Computed values

| Crystal | Space group | System | Theory | Result |
|---|---|---|---|---|
| rock-salt ZrN | Fm3̄m | +3.6% biaxial strain in the (001) plane, other dimensions held | LDA+SOC | density of states within about 0.2 eV of the Fermi energy 0.352 states/eV per atom; Fermi-surface average of vF 9.662 10⁵ m/s |
| LaMgBN | P4/nmm | - | GGA-PBE | density of states within about 0.2 eV of the Fermi energy 0.342 states/eV per atom |
| NaTl-type LiCd | Fd-3m | - | GGA-PBEsol | density of states within about 0.2 eV of the Fermi energy 0.325 states/eV per atom; Fermi-surface average of vF 10.37 10⁵ m/s; directionally averaged bare plasma frequency 7.357 eV; ρ × λ (directional average) 9.959 10⁻¹⁶ Ω m² |
| perovskite MgCNi₃ | - | - | GGA-PBE | density of states within about 0.2 eV of the Fermi energy 0.881 states/eV per atom |
| NiRuAl₂ | P4/mmm | - | GGA-PBEsol | density of states within about 0.2 eV of the Fermi energy 0.346 states/eV per atom; Fermi-surface average of vF 5.357 10⁵ m/s; shear modulus (VRH average) 108.7 GPa; Young's modulus (Voigt–Reuss–Hill average) 274.1 GPa; elastic modulus C11 303.6 GPa; elastic modulus C12 139.8 GPa |
| TaNbSi2 | Fm-3m | - | r2SCAN meta-GGA | density of states within about 0.2 eV of the Fermi energy 0.737 states/eV per atom; Fermi-surface average of vF 4.960 10⁵ m/s; directionally averaged bare plasma frequency 6.234 eV; ρ × λ (directional average) 7.406 10⁻¹⁶ Ω m² |
| TaWGe₄ | P4/mmm | on the lattice of TaWSi4 | GGA-PBEsol | density of states within about 0.2 eV of the Fermi energy 0.236 states/eV per atom; directionally averaged bare plasma frequency 4.212 eV; basal-plane Drude plasma energy ħω_p 4.806 eV; c-axis Drude plasma frequency 2.648 eV; ρ × λ (directional average) 19.15 10⁻¹⁶ Ω m²; basal-plane ρλ 14.85 10⁻¹⁶ Ω m² |
| Ba | Fm3̄m | - | DFT-LDA | density of states within about 0.2 eV of the Fermi energy 1.643 states/eV per atom; Fermi-surface average of vF 3.391 10⁵ m/s |
| Ti2CuGa | I4/mmm | on the lattice of Ti2CuAl | GGA-PBEsol | density of states within about 0.2 eV of the Fermi energy 1.150 states/eV per atom; Fermi-surface average of vF 3.422 10⁵ m/s; largest local magnetic moment (spin contribution) 0.000 μ_B; directionally averaged bare plasma frequency 5.320 eV; basal-plane Drude plasma energy ħω_p 5.765 eV; c-axis Drude plasma frequency 4.294 eV |
| CuAl2 | P-3m1 | - | r2SCAN meta-GGA | density of states within about 0.2 eV of the Fermi energy 0.253 states/eV per atom; directionally averaged bare plasma frequency 7.706 eV; basal-plane Drude plasma energy ħω_p 8.427 eV; c-axis Drude plasma frequency 6.010 eV; ρ × λ (directional average) 10.09 10⁻¹⁶ Ω m²; basal-plane ρλ 8.807 10⁻¹⁶ Ω m² |
| TiPt2Al | P4mm | - | WC | density of states within about 0.2 eV of the Fermi energy 0.527 states/eV per atom; Fermi-surface average of vF 3.051 10⁵ m/s |
| Sb₃AlP₄ | P4̄m2 | - | r2SCAN meta-GGA | density of states within about 0.2 eV of the Fermi energy 0.318 states/eV per atom |